Computed values

We ran DFT (PBEsol) on InCo2Mg [#123] and found that its elastic Debye temperature is 433.7 K.
We ran HISS on Cs4IrS4 [C2/m] (remark: not the ground state) and found that its elastic Debye temperature is 135.6 K.